Calculated properties

Compound, Symmetry, System, Method, Remark, Result
Lu₄AsTe₃, Cmmm, cell parameters taken from Sc₄AsTe₃, HSE, -, average DOS within approximately ±0.2 eV of the Fermi level 0.303 states/eV per atom
SnZr₃, P6₃/mmc, -, r²SCAN, -, average DOS within approximately ±0.2 eV of the Fermi level 0.796 states/eV per atom
Bi₂InZn₂, I4/mmm, -, HSE, -, average DOS within approximately ±0.2 eV of the Fermi level 0.281 states/eV per atom
Ni₅Fe, P6̄2m, -, GGA-PBEsol, -, average DOS within approximately ±0.2 eV of the Fermi level 1.048 states/eV per atom; DOS spin polarization near E_F -69.05 %; VRH shear modulus G 95.03 GPa; modulus of elasticity (Hill average) 250.0 GPa; elastic modulus C11 367.9 GPa; elastic modulus C12 174.1 GPa
Sn₂Ni₂PdRh, P4mm, -, BEEF-vdW, -, average DOS within approximately ±0.2 eV of the Fermi level 0.488 states/eV per atom
Y3ZrRh4, P4/mmm, -1% biaxial strain in the (001) plane, r²SCAN, "doubtful: the k-mesh, or the interpolation on it, may be too coarse", average DOS within approximately ±0.2 eV of the Fermi level 0.445 states/eV per atom
MnCuCoAl, F-43m, -, r²SCAN+rVV10, -, average DOS within approximately ±0.2 eV of the Fermi level 0.458 states/eV per atom; ⟨v_F⟩ 5.531 10⁵ m/s; DOS spin polarization near E_F -29.57 %; maximum site-projected spin moment 3.637 μ_B
AlIr₂Ti, Fm3̄m, -, LAK, -, average DOS within approximately ±0.2 eV of the Fermi level 1.222 states/eV per atom; ⟨v_F⟩ 2.052 10⁵ m/s
MoCe₂O₆, I4̄2m, -, PBEsol+SOC, -, average DOS within approximately ±0.2 eV of the Fermi level 1.589 states/eV per atom; maximum site-projected spin moment 0.716 μ_B; largest single-atom μ_orb (magnitude) 0.821 μ_B
Ba2Ag4InPb3, P-4m2, -, HSE, -, average DOS within approximately ±0.2 eV of the Fermi level 0.453 states/eV per atom
ZnCr, P4/nmm, cell parameters taken from CrAl, HSE, -, average DOS within approximately ±0.2 eV of the Fermi level 0.421 states/eV per atom; ⟨v_F⟩ 4.207 10⁵ m/s
AlSrBa₂O, P4/mmm, -, GGA-PBEsol, -, average DOS within approximately ±0.2 eV of the Fermi level 0.723 states/eV per atom; VRH shear modulus G 22.44 GPa; modulus of elasticity (Hill average) 56.34 GPa; elastic modulus C11 65.11 GPa; elastic modulus C12 16.03 GPa; elastic modulus C13 29.59 GPa
Cu3AsSe4, I-42m, +3.6% shear strain between [100] and [001], AM05, -, average DOS within approximately ±0.2 eV of the Fermi level 0.407 states/eV per atom; E_strain 2.628 meV/atom; shear stress σ_s 1.025 GPa
Sn₂V, P6₂22, -, GGA-PBEsol, -, average DOS within approximately ±0.2 eV of the Fermi level 0.737 states/eV per atom; DOS spin polarization near E_F 28.02 %; maximum site-projected spin moment 0.435 μ_B; energy per atom referenced to the P6422 structure 0.00 meV/atom
AgZrSc₄, P4/mmm, -, HSE, -, average DOS within approximately ±0.2 eV of the Fermi level 0.830 states/eV per atom
BiAu₅S₄, P1̄, -, r²SCAN, -, average DOS within approximately ±0.2 eV of the Fermi level 0.024 states/eV per atom